First-principles data

Y$_2$Ru$_2$Ga$_2$C (space group #12) was studied in r²SCAN, where its n(Y 4d) per atom summed over filled states equals 1.9, its occupied Y 4d band center relative to the Fermi level equals -2.48 eV, its n(Ru 4d) per atom summed over filled states equals 7.3, its occupied Ru 4d band center relative to the Fermi level equals -2.67 eV, its n(Ga 4s) per atom summed over filled states equals 1.1 and its occupied Ga 4s band center relative to the Fermi level equals -6.79 eV.
Within r²SCAN+rVV10, Rb4Np3PuS8 (space group R-3m) is found to have a n(Pu 5f) per atom summed over filled states of 5.3, a plutonium 5f band centre (filled states only, valence band top at zero) of -0.86 eV, a n(S 3p) per atom summed over filled states of 4.8 and a sulfur 3p band centre (filled states only, valence band top at zero) of -3.10 eV.
Within r²SCAN, Sc7As3 (space group P63mc) is found to have a n(Sc 3d) per atom summed over filled states of 1.9, an occupied Sc 3d band center relative to the Fermi level of -1.54 eV, a n(As 4s) per atom summed over filled states of 1.6, an occupied As 4s band center relative to the Fermi level of -11.69 eV, a n(As 4p) per atom summed over filled states of 4.1 and an occupied As 4p band center relative to the Fermi level of -3.73 eV.
Within r²SCAN, RbAlSiO4 (space group P63) is found to have a n(O 2p) per atom summed over filled states of 5.2 and an oxygen 2p band centre (filled states only, valence band top at zero) of -2.35 eV.